Computed values

- Sr2GeO4 [P21/m], (010) surface, 14.6 Å film: SevenNet-l3i5 (machine-learned potential) γ_surf 0.5 J m-2
- Al2BNAsP [Cm]: HSE06 calculated E_g 1.0 eV
- Sc3Pt2Sn3 [P-62m], (10-10) surface, 12.8 Å film: PBEsol workfunction 3.9 eV
- TiNiSnS3, arsenic incorporated on the tin sublattice in a sheet, 1 in 6: r2SCAN+rVV10 ΔE_sub -0.1 eV
- tetragonal Sc4Ru3Si(110) surface [P4/mmm, tetragonal], 11.4 Å film: HSE06 near-Fermi-level density of states (DOS, window half-width ≈ 0.2 eV) 0.364 states/eV per atom
- orthorhombic V2MoSi [Ama2, orthorhombic]: HSE06 (remark: doubtful: it includes the strain energy of another functional's geometry) ΔE_f -0.6 eV/atom
- orthorhombic Ca2NbN3 [Cmc21, orthorhombic], carbon incorporated on the nitrogen sublattice (5-fold site), 16.7% C: HSE06 cell parameter a 11.40 Å, b-axis lattice constant 6.707 Å, unit-cell parameter c 5.253 Å, average distance from the dopant site to its nearest neighbor 2.030 Å, volume change per atom 3.657 %
- orthorhombic Mg3Pb5S8 [Amm2, orthorhombic], gallium incorporated on the magnesium sublattice (site 1 of 2), 1 in 6: PBEsol (remark: doubtful: it relaxed to a cell whose proportions differ from the given one's by over 8%) ΔE_sub 2.4 eV
- ZrIn3 [I4/mmm], (100) surface, 8.4 Å film: r2SCAN workfunction 4.2 eV
- trigonal RbLi2AcBi2(11-20) surface [P-3m1, trigonal], 9.8 Å film: BEEF-vdW electron affinity (EA) 3.0 eV
- WAg [Cmme], (100) surface, 4.7 Å film: PBEsol near-Fermi-level density of states (DOS, window half-width ≈ 0.2 eV) 0.644 states/eV per atom
- tetragonal Mg2Y3Sc [P4/mmm, tetragonal], neutral yttrium vacancy (next to 8 Mg and 6 Y), 54-atom cell, from the pure elements: SevenNet-0 (machine-learned potential) defect formation energy 1.2 eV
- tetragonal AlB4N5 [I-4, tetragonal], neutral nitrogen vacancy (3-fold site), 30-atom cell: DD-RSH-CAM (remark: doubtful) calculated widest DOS gap near the Fermi level E_F 2.381 eV
- Hf4AuGeN2 [P-6m2], neutral Ge vacancy, 32-atom cell: OFR2 near-Fermi-level density of states (DOS, window half-width ≈ 0.4 eV) 0.427 states/eV per atom
- hexagonal CoAl6Ge2(10-10) surface [P-62m, hexagonal], 23.0 Å film: HSE06 workfunction 3.9 eV
- monoclinic Sr3Al2As4 [C2/c, monoclinic], nickel incorporated on the aluminum sublattice, 1 in 8: HSE06 (remark: doubtful) calculated widest DOS gap near the Fermi level E_F 0.515 eV